First-principles data

| Compound | Symmetry | System | Theory | Density of states within about 0.4 eV of the Fermi energy [states/eV per atom] |
|---|---|---|---|---|
| rock salt NbC | Fm-3m | - | HSE06 | 0.301 |
| Sc2RhIn8 | P4/mmm | neutral In self-interstitial, supercell of 33 atoms | HSE06 | 0.351 |